We ran DFT (PBE) on MoN (molybdenum mononitride) (P6_3/mmc, #194) (remark: doubtful: it includes the strain energy of another functional's geometry) and found that its ΔHf is -0.39 eV per atom. When MoN (phase not stated) is measured, the formation enthalpy is -70 kJ/mol, or -0.363 eV/atom.